Computed values

Calculations on neutral copper on the zinc site (next to 10 Cu and 4 Zn) in Cu₄Zn₃ in I4/mmm (35-atom cell, Zn-rich) with PET-OMAD-S (machine-learned potential) yield an E_f of 0.45 eV. With SevenNet-0+D3(BJ) (machine-learned potential), we obtain for Cu₂TeCl₆ in R-3 (remark: without LO-TO splitting) a highest phonon wavenumber at q = 0 (without LO–TO splitting) of 255 cm⁻¹.